With r2SCAN ΔSCF on r2SCAN+rVV10 geometries, we obtain for a C atom (in CH3Cl2Si; bonded to 3 H and Si) of reacted SiMeCl3 (split into CH3Cl2Si (on O) and Cl (with no bond to the surface)) on a-Al2O3 (7.2 OH/nm²) (surface concentration Γ = 0.90 nm⁻²) (remark: its lab check passed, but had no case like this; one small patch, and a learned potential made the glass; the surface is metastable, as it has a lower form; other products may be lower) a core-level C 1s binding energy (from the vacuum level of the adsorbate-free surface, calibrated to one measured line) of 289.58 eV.